Simulation summary

| crystal | space group | case | method | remark | result |
|---|---|---|---|---|---|
| NaICl₂ | P6₃/mmc, no. 194 | - | PBEsol | - | average ε∞ 3.296; directionally averaged long-wavelength refractive index 1.815 |
| Mg3CdHg2S6 | C2/m | - | PBEsol | - | average ε∞ 6.028; directionally averaged long-wavelength refractive index 2.455 |
| Tl2BaSn2Te4 | C2/m | -1.5% uniaxial strain along [010] | r²SCAN | doubtful | average ε∞ 12.32; directionally averaged long-wavelength refractive index 3.510 |
| LaBiAl₂O₆ | Imm2, no. 44 | - | r²SCAN | doubtful: the cells may differ in a second way, such as a distortion that only some of them made, so their differences needn't come from the stated change | average ε∞ 4.958 |